DFT results

Mg2YSiGe [Cmmm], 1 + 1 superlattice by rSCAN → density of states within about 0.4 eV of the Fermi level 0.406 states/eV per atom
cobalt selenide (CoSe), sheet, two monolayers stacked with a 180° twist, selenium above selenium by HSE06 hybrid DFT → calculated band gap 0.00 eV
ordered Hf0.25Ti0.25Zr0.5TaGe [P4mm, no. 99], SL with (m, n) = (1, 1) by PET-MAD-S 1.6 (machine-learned potential) → formation energy -0.63 eV per atom
CuNi intermetallic [P-6m2, no. 187], SL with (m, n) = (1, 1) by PBEsol+DMFT → largest lasting moment of a d shell in the paramagnet 0.264 μB, largest instantaneous moment of a d shell 1.002 μB, mass enhancement of the quasiparticles 2.011